Within DD-r²SCANH with spin-orbit coupling, MoTe6O6F30 (P-1, No. 2) is found to have an excess of the least direct gap over the band gap by DD-r2SCANH of 0.00 eV.